Simulation summary

Formula	Symmetry	Functional	Modulus of elasticity in shear [GPa]	Young's modulus [GPa]
Li2BON	Pmmn	DFT (r2SCAN)	55	137
Fr$_2$Nd$_2$MgCdPo$_6$	P3m1	r2SCAN+rVV10	11	29
LaTaON2	Ima2	r2SCAN+rVV10	95	247
NaRu(OH)$_6$	R$\bar{3}$	r2SCAN+rVV10	31	78
TiFeZn2	F-43m	DFT (r2SCAN)	48	127
Y$_2$Mn$_3$Ni	R$\bar{3}$m	DFT (LDA)	48	131
SrLaFeMoO$_6$	P2$_1$/m	r2SCAN+U	70	184
BeWO4	I41/amd	DFT (r2SCAN)	154	392